Calculated properties

Crystal	Case	Functional	Remark	Total energy referenced to 0.5 rutile-phase TiO₂ plus 0.5 rutile-phase SnO₂ [meV per formula unit]
rutile TiO₂/SnO₂ (100) superlattice	3 and 3 cation planes in turn, stress-free	r2SCAN+rVV10	not checked against measurements	67.8